Computed values

Mn6Te5S (R32) / GGA-PBEsol (remark: not the ground state) / elastic constant C13: 23.97 GPa / elastic constant C33: 54.72 GPa / elastic constant C44: 39.96 GPa / largest spin moment on one atom: 3.404 μB / Poisson's ratio (Hill average): 0.210 / longitudinal speed of sound in a polycrystal: 3.351 km/s
Pb5GeSe3S3 (P4/mmm) / r2SCAN meta-GGA / elastic constant C13: 14.64 GPa / elastic constant C33: 126.2 GPa / elastic constant C44: 16.42 GPa / Poisson's ratio (Hill average): 0.270 / longitudinal speed of sound in a polycrystal: 3.567 km/s / transverse speed of sound in a polycrystal: 2.003 km/s
NiAs-type niobium monosulfide, starting from the NiAs-type structure / r2SCAN meta-GGA / elastic constant C13: 139.7 GPa / elastic constant C33: 352.2 GPa / elastic constant C44: 177.0 GPa / Poisson's ratio (Hill average): 0.263 / longitudinal speed of sound in a polycrystal: 7.022 km/s / transverse speed of sound in a polycrystal: 3.984 km/s
AuPbSeF (P4/nmm) / vdW-DF3-opt1 / elastic constant C13: 59.77 GPa / elastic constant C33: 76.20 GPa / elastic constant C44: 24.54 GPa / Poisson's ratio (Hill average): 0.352 / longitudinal speed of sound in a polycrystal: 3.138 km/s / transverse speed of sound in a polycrystal: 1.499 km/s
ordered TiIn0.5Al0.5 (P4/mmm) / GGA-PBEsol / elastic constant C13: 75.56 GPa / elastic constant C33: 183.0 GPa / elastic constant C44: 93.41 GPa / Poisson's ratio (Hill average): 0.257 / longitudinal speed of sound in a polycrystal: 5.923 km/s / transverse speed of sound in a polycrystal: 3.386 km/s
KTl2TaSe4 (I-42m) / r2SCAN meta-GGA / elastic constant C13: 8.95 GPa / elastic constant C33: 34.35 GPa / elastic constant C44: 2.00 GPa / Poisson's ratio (Hill average): 0.376
Ca2CdZnO2S2 (P3m1) / rVV10 / elastic constant C13: 47.68 GPa / elastic constant C33: 107.4 GPa / elastic constant C44: 28.83 GPa / Poisson's ratio (Hill average): 0.307 / longitudinal speed of sound in a polycrystal: 5.361 km/s / transverse speed of sound in a polycrystal: 2.828 km/s
SrSnTi2O6 (R3), lattice parameters set to SrSnHf2O6 values / GGA-PBEsol / elastic constant C13: 18.64 GPa / elastic constant C33: 14.21 GPa / elastic constant C44: 23.59 GPa / Poisson's ratio (Hill average): 0.215 / longitudinal speed of sound in a polycrystal: 3.710 km/s / transverse speed of sound in a polycrystal: 2.234 km/s
Rb2KCu3Bi2 (R-3m) / GGA-PBEsol / elastic constant C13: 11.17 GPa / elastic constant C33: 37.80 GPa / elastic constant C44: 9.59 GPa / median energy of the optical transitions: 2.624 eV / Poisson's ratio (Hill average): 0.331 / longitudinal speed of sound in a polycrystal: 2.255 km/s
FeSb2O6 (P-31m) / GGA-PBEsol / elastic constant C13: 88.66 GPa / elastic constant C33: 161.1 GPa / elastic constant C44: 52.49 GPa / largest spin moment on one atom: 3.663 μB / Poisson's ratio (Hill average): 0.318 / longitudinal speed of sound in a polycrystal: 6.012 km/s
InB4PSb4 (I-4) / GGA-PBEsol / elastic constant C13: 57.67 GPa / elastic constant C33: 173.4 GPa / elastic constant C44: 81.00 GPa / Poisson's ratio (Hill average): 0.209 / Vickers hardness (empirical estimate): 10.31 GPa / longitudinal speed of sound in a polycrystal: 5.572 km/s
CeNF (R-3m), on the lattice of ThNF / GGA-PBEsol / elastic constant C13: 39.74 GPa / elastic constant C33: 56.96 GPa / elastic constant C44: 55.37 GPa / Poisson's ratio (Hill average): 0.218 / longitudinal speed of sound in a polycrystal: 4.330 km/s / transverse speed of sound in a polycrystal: 2.600 km/s
Cs2AgCoCl6 (P-3m1) / DFT-LDA / elastic constant C13: 1.48 GPa / elastic constant C33: 31.56 GPa / elastic constant C44: 2.73 GPa / Poisson's ratio (Hill average): 0.290
Mg3Be3Se5Te (P3m1) / r2SCAN meta-GGA / elastic constant C13: 34.10 GPa / elastic constant C33: 125.3 GPa / elastic constant C44: 18.81 GPa / Poisson's ratio (Hill average): 0.310 / longitudinal speed of sound in a polycrystal: 4.908 km/s / transverse speed of sound in a polycrystal: 2.574 km/s
BaCaAsH (P6_3mc) / GGA-PBEsol / elastic constant C13: 26.79 GPa / elastic constant C33: 31.85 GPa / elastic constant C44: 22.65 GPa / Poisson's ratio (Hill average): 0.293 / longitudinal speed of sound in a polycrystal: 3.739 km/s / transverse speed of sound in a polycrystal: 2.024 km/s
CsLaTe2 (P6_3/mmc) / r2SCAN meta-GGA / elastic constant C13: 16.76 GPa / elastic constant C33: 44.27 GPa / elastic constant C44: 15.90 GPa / Poisson's ratio (Hill average): 0.267 / longitudinal speed of sound in a polycrystal: 3.002 km/s / transverse speed of sound in a polycrystal: 1.694 km/s
Pb3CdSe4 (R-3m) / r²SCAN+rVV10 / elastic constant C13: 45.81 GPa / elastic constant C33: 83.56 GPa / elastic constant C44: 32.90 GPa / Poisson's ratio (Hill average): 0.316 / longitudinal speed of sound in a polycrystal: 3.379 km/s / transverse speed of sound in a polycrystal: 1.752 km/s
yttrium niobate (I4_1/amd) / GGA-PBEsol / elastic constant C13: 85.13 GPa / elastic constant C33: 269.1 GPa / elastic constant C44: 30.61 GPa / Poisson's ratio (Hill average): 0.358 / longitudinal speed of sound in a polycrystal: 6.370 km/s / transverse speed of sound in a polycrystal: 2.999 km/s
Mn4Co3Pt (P4/mmm) / r2SCAN meta-GGA / elastic constant C13: 143.8 GPa / elastic constant C33: 295.0 GPa / elastic constant C44: 124.0 GPa / largest spin moment on one atom: 3.598 μB / orbital moment of the most magnetic element: 0.011 μB / Poisson's ratio (Hill average): 0.275
SrB2PtO6 (R-3) / GGA-PBEsol / elastic constant C13: 92.98 GPa / elastic constant C33: 133.2 GPa / elastic constant C44: 43.67 GPa / Poisson's ratio (Hill average): 0.336 / longitudinal speed of sound in a polycrystal: 5.699 km/s / transverse speed of sound in a polycrystal: 2.831 km/s
Ti2TaAl (P4/mmm) / GGA-PBEsol / elastic constant C13: 101.0 GPa / elastic constant C33: 188.1 GPa / elastic constant C44: 86.63 GPa / Poisson's ratio (Hill average): 0.320
FePdAl2 (P4/mmm) / HSE12s / elastic constant C13: 106.2 GPa / elastic constant C33: 332.9 GPa / elastic constant C44: 112.7 GPa / Poisson's ratio (Hill average): 0.253 / longitudinal speed of sound in a polycrystal: 6.745 km/s / transverse speed of sound in a polycrystal: 3.880 km/s
Ac2SH4 (R-3m) / r2SCAN meta-GGA / elastic constant C13: 29.96 GPa / elastic constant C33: 121.0 GPa / elastic constant C44: 30.40 GPa / Poisson's ratio (Hill average): 0.245 / longitudinal speed of sound in a polycrystal: 4.202 km/s / transverse speed of sound in a polycrystal: 2.443 km/s
Eu2In6Cd (P-3m1) / GGA-PBEsol / elastic constant C13: 38.08 GPa / elastic constant C33: 68.00 GPa / elastic constant C44: 16.19 GPa / largest spin moment on one atom: 6.885 μB / Poisson's ratio (Hill average): 0.348 / longitudinal speed of sound in a polycrystal: 2.984 km/s